Ga4SiSb2Se (No. 121) / Boltzmann equation in r2SCAN+rVV10 / wave-like tunneling fraction of the lattice thermal conductivity at 300 K from the Boltzmann transport equation with r2SCAN: 0.96 % / lattice thermal conductivity anisotropy ratio κ_max/κ_min at 300 K (BTE, r2SCAN): 1.17 / smallest principal value of the lattice thermal conductivity tensor at 300 K from the Boltzmann transport equation with r²SCAN: 8.88 W/m-K / average phonon broadening relative to mode frequency at 300 K from the BTE with the r2SCAN functional: 0.83 % / average κL at 300 K (BTE, r2SCAN): 9.87 W/m-K
rhombohedral Bi2Te3 / r2SCAN+rVV10 / calculated density: 7.49 g/cc / formation energy with respect to competing phases: -60 meV per atom / crystal binding energy relative to isolated atoms: 2.76 eV per atom; vs lab value: density = 7.5 g/cm³ (solid at its melting point), cohesive energy = 2.34 eV per atom (heats of formation)
CsK2Sc(PO4)2 (No. 164) / r²SCAN / net magnetization: 0.00 μB per atom
Cu3TaTe2Se2 (No. 35) / r²SCAN / formation energy per atom: -0.46 eV per atom
LaMg4Ni (No. 189) / r²SCAN (remark: the magnetic order is undecided) / maximum atomic magnetic moment μ_max: 0.26 μ_B / saturation magnetic polarisation Js: 0.05 T / abs(P(EF)): 4 % / min(E_non-FM) − EFM: 2 meV per magnetic atom
Zn5SeS4 (No. 119) / r²SCAN / calculated bandgap: 2.43 eV
InAsS (No. 11) / HSEsol / formation energy per atom: -0.40 eV per atom
La2MgSnO6 (No. 14), (11-3) facet / r²SCAN / γ_surf: 1.28 J/m²
HgBeTe2 (I-42d), temperature: 300 / GGA-PBEsol / lattice thermal conductivity along the most conductive direction at 300 K from the Boltzmann transport equation with PBEsol: 2.32 W/m-K / average lattice thermal conductivity of the isotopically pure crystal at 300 K (BTE, PBEsol): 2.23 W/m-K / PBEsol-BTE ratio of four-phonon to total scattering for heat-transporting modes at T = 300 K: 23.5 % / phonon mean free path at 50% cumulative lattice thermal conductivity at 300 K (BTE, PBEsol): 146.0 nm / phonon thermal conductivity in the a direction at 300 K from the BTE with PBEsol force constants: 2.32 W/m-K / PBEsol phonon thermal conductivity in the b direction at 300 K from Boltzmann transport theory: 2.32 W/m-K
Ca2Cu3O5 (No. 65) / r2SCAN+U with independent particles and r2SCAN+U's gap, where absorption reaches 1 per μm (remark: by direct transitions alone, 0.48 eV above the indirect gap) / threshold energy hν for an absorption coefficient of 1 per micron: 1.77 eV
CdAl12O19 (No. 194) / r²SCAN / r2SCAN electronic dielectric constant: 3.25
LiAu3Cd (No. 15) / r²SCAN / net magnetization: 0.00 μB per atom
Li3LuI6 (No. 5) / Boltzmann equation in r2SCAN / r2SCAN average phonon linewidth-to-frequency ratio at 300 K: 31.9 %
GeVO2 (No. 166) / r²SCAN / shear modulus of elasticity: 64 GPa / Young's modulus of elasticity: 164 GPa
Si2Se (No. 40), (120) facet / r²SCAN / vacuum work function: 4.71 eV
Ag2CdSiTe3S (No. 8) / Boltzmann equation in r2SCAN / wave-like tunneling fraction of the lattice thermal conductivity at 300 K from the Boltzmann transport equation with r2SCAN: 13.20 % / ratio of the largest to the smallest principal lattice thermal conductivity at 300 K calculated with r2SCAN: 1.23 / lattice thermal conductivity along the least conductive direction at 300 K (r2SCAN): 0.66 W/m-K / r2SCAN average phonon linewidth-to-frequency ratio at 300 K: 5.8 % / average κL at 300 K (BTE, r2SCAN): 0.74 W/m-K
Ca2GaGeN (P21/m) / r²SCAN / κph,a (300 K, r2SCAN BTE): 3.96 W/m-K / lattice thermal conductivity along the b axis at 300 K (BTE, r2SCAN): 4.53 W/m-K / c-axis lattice thermal conductivity at 300 K from the Boltzmann transport equation with r2SCAN: 2.18 W/m-K / thermal-conductivity-weighted median phonon mean free path at 300 K from r2SCAN BTE calculations: 42.3 nm / mean κ_lat at 300 K with no phonon–isotope scattering (r2SCAN phonon BTE): 3.67 W/m-K / four-phonon scattering fraction for heat-carrying modes at 300 K from the Boltzmann transport equation with r2SCAN: 5.0 %
Y3Te2S2 (No. 12) / r²SCAN / net magnetization: 0.00 μB per atom
Ba2AuScO4 (No. 123) / HSE / calculated bandgap: 3.04 eV
Ba3(BO3)As (No. 194) / r2SCAN+rVV10 / formation energy per atom: -2.58 eV per atom
Ni4(PO4)3 (No. 122) / r2SCAN+U, harmonic / r²SCAN+U mean phonon frequency ⟨ω⟩: 467 cm⁻¹ / E_ZPE (r²SCAN+U): 86.9 meV per atom / maximum phonon frequency ω_max calculated with r²SCAN+U: 1051 cm⁻¹ / volumetric specific heat at 298 K from r2SCAN+U harmonic phonons: 2.716 MJ/(m³·K)
Co3Pd8 (No. 12) / r²SCAN / bulk modulus K: 178 GPa
ZnAlON (No. 26) / HSE06 with spin-orbit coupling where it matters, averaged at 300 K, over all directions / direction-averaged hole mass from HSE06: 1.09 m0
LiSmTe2 (No. 166) / r²SCAN / V/N: 30.0 Å3/atom
CuHgSe2 (No. 122) / r²SCAN / V/N: 24.3 Å3/atom
wurtz-stannite Cu2HgSiS4 / r2SCAN+rVV10 / maximum acousto-optical figure of merit n⁶p²/(ρv³) for longitudinal sound waves: 38.67 10⁻¹⁵ s³/kg / highest value of the Brillouin figure n⁷p²/(ρv): 348 10⁻⁹ m² s/kg / pressure derivative of the average refractive index (dn/dP): -5.61 10⁻³ per GPa / maximum stress-optic coefficient: 44.44 per TPa
beta-Nb2N (P-31m), (10-10) surface / GGA-PBEsol / γ_surf: 3.05 J/m²
Ti3Sn7O20 (No. 65) / HSE / calculated lowest direct bandgap: 3.70 eV / calculated band gap in the presence of spin-orbit coupling: 3.71 eV
InSiS3 (P-31m) / HSE06+D3 / calculated lowest direct bandgap: 3.02 eV / calculated density: 3.82 g/cc / formation energy with respect to competing phases: 4 meV per atom
Ti3Ni2In (No. 123) / r²SCAN / V/N: 15.4 Å3/atom
Ba2LaCu2NbO8 (No. 140) / r2SCAN+U / formation energy per atom: -2.68 eV per atom
CaZn4Te5 (No. 119) / r2SCAN+rVV10 / V/N: 30.7 Å3/atom